Computed values

When Cs<sub>2</sub>SnCl<sub>4</sub>Br<sub>2</sub> (No. 139) is calculated with LDA (remark: doubtful: it includes the strain energy of another functional's geometry), the energy of formation is -1.74 eV per atom.

When Ag<sub>5</sub>Cu (No. 123) is calculated with PBEsol, the energy of formation is 0.03 eV per atom.

We ran r2SCAN on tin disulfide (No. 227) and found that its energy of formation is -0.50 eV per atom. When SnS2 (P-3m1) is measured, the formation enthalpy is -153.6 kJ/mol (298 K).

We ran PBEsol on Li8Te3SeO16 (P2) and found that its energy of formation is -1.58 eV per atom.

We ran PBEsol on U<sub>3</sub>Ru<sub>2</sub>RhSn<sub>3</sub> (No. 174) and found that its energy of formation is -0.24 eV per atom.

We ran r²SCAN+SOC on SrPtCuAs<sub>2</sub> (No. 129) (remark: doubtful: it includes the strain energy of another functional's geometry) and found that its energy of formation is -0.76 eV per atom.

We ran SevenNet-0+D3(BJ) (machine-learned potential) on HfP2O6ClF (P3m1) and found that its energy of formation is -2.62 eV per atom.

When Sr<sub>2</sub>CaIn<sub>2</sub>As<sub>4</sub> (No. 12) is calculated with r2SCAN, the energy of formation is -0.99 eV per atom.

When Cu3AlTe4 (I-42m) is calculated with BEEF-vdW, the energy of formation is -0.19 eV per atom.

When Al2Ga3NP4 (C2) is calculated with r²SCAN+D4 (remark: doubtful: it includes the strain energy of another functional's geometry), the energy of formation is -0.64 eV per atom.

When Pt2NiTe6 (P-31m) is calculated with r2SCAN (remark: doubtful: two programs disagree under PBEsol), the energy of formation is -0.37 eV per atom.

We ran AM05 on HfNbTi2O8 (Cmmm) (remark: doubtful: it includes the strain energy of another functional's geometry) and found that its energy of formation is -3.07 eV per atom.

When Zr12Ir2TeSe3 (P-6) is calculated with PBEsol, the energy of formation is -0.84 eV per atom.

When Ca<sub>2</sub>Sr<sub>6</sub>NiPd (No. 38) is calculated with PBEsol, the energy of formation is -0.13 eV per atom.

When NdIrInAlGa<sub>3</sub> (No. 69) is calculated with PBEsol (remark: not the ground state), the energy of formation is -0.58 eV per atom.

When TaMoRuCoRh<sub>4</sub> (No. 38) is calculated with SOGGA, the energy of formation is -0.33 eV per atom.